DFT results

DFT (LDA) predicts that B11 AgZr (001) in P4/nmm, #129 (13.1 Å thick film) has a near-Fermi-level density of states (DOS, window half-width ≈ 0.2 eV) of 0.990 states/eV per atom.

DFT-PBEsol gives a Cl-on-Se substitution (Cl_{Se}) (next to 3 Cd and 1 Mn) in MnCdSe₂ in Cm, #8 (on 1 of 16 sublattice sites) (remark: doubtful) a total spin magnetic moment of the cell of 0.040 μB and a maximum local spin moment of 3.989 μB.